Calculated properties

Experiment gives CsVO3 (Pbcm) an optical gap of 3.37 eV (powder, indirect transition, Tauc plot).
Task: estimate the DFT-HSE06 result for CsVO3 [Pbcm].
Answer: computed bandgap energy 4.71 eV

Task: estimate the DFT-HSE06 result for orthorhombic Zr2O3Te [Pcca].
Answer: computed bandgap energy 1.49 eV

Q: What does DFT-HSE06 give for orthorhombic tantalum molybdenum oxide TaMoO4 [Pbcn]?
A: The computed bandgap energy is 2.32 eV.

Q: What does DFT-r2SCAN give for cubic titanium tantalum iridium oxide Ti3TaIr2O [Fd-3m]?
A: The computed bandgap energy is 0.00 eV.

Task: estimate the r²SCAN+D4 result for Au2TiTe6 [P-3m1].
Answer: computed bandgap energy 0.00 eV

Q: What does HSE06+D3 give for chalcopyrite InAlAs2 [I-42d]?
A: The computed bandgap energy is 1.85 eV.

Task: estimate the GW (G0W0 from r²SCAN) result for monoclinic palladium platinum sulfide PdPtS4 [P2_1/c] (start: r²SCAN).
Answer: computed bandgap energy 1.15 eV

Task: estimate the DFT-HSE06 result for triclinic EuMg3(BF4)8 [P1].
Answer: computed bandgap energy 4.54 eV

Q: What does r²SCAN+rVV10 give for tetragonal magnesium beryllium selenide MgBeSe2 [I-42d]?
A: The computed bandgap energy is 3.17 eV.

Task: estimate the r²SCANh result for trigonal zinc indium nitride Zn7In5N8 [P3m1].
Answer: computed bandgap energy 0.34 eV

Q: What does r²SCAN+U give for tetragonal barium copper oxide BaCu2O4 [I4_1/a]?
A: The computed bandgap energy is 1.08 eV.

Task: estimate the DD-r²SCANH with spin-orbit coupling result for trigonal InSiAsO6 [P312].
Answer: computed bandgap energy 6.14 eV

As measured, SiC (phase not stated) has a band gap of 3.0 eV (indirect, at low temperature).
Task: estimate the DFT-HSE06 result for rhombohedral SiC [R3m].
Answer: computed bandgap energy 2.87 eV

Task: estimate the r²SCAN+rVV10 result for cubic yttrium magnesium nitride Y3MgN [Pm-3m].
Answer: computed bandgap energy 0.00 eV

Task: estimate the DFT-HSE06 result for Cd2Zn2PSeSBr [P2221].
Answer: computed bandgap energy 2.02 eV

Q: What does DFT-HSE06 give for cubic lanthanum nitride La2N3 [I-43d]?
A: The computed bandgap energy is 0.77 eV.